Computed values

Within optPBE-vdW, Cu8Ag (I4/mmm) is found to have a DOS within ~0.2 eV of E$_{F}$ of 0.301 states/eV per atom.